Formula	Space group	Case	Method	Remark	Result
Ba₅Au₂Ga	I4/mcm	neutral Au on the Ga site (AuGa), 32-atom cell	HSEsol	-	average DOS within approximately ±0.4 eV of the Fermi level 0.806 states/eV per atom
Bi₃SbS₆ (100)	Cmc2₁	10.9 Å film	sX-LDA	doubtful: the cells may differ in a second way, such as a distortion that only some of them made, so their differences needn't come from the stated change	conduction band minimum below the vacuum level 3.69 eV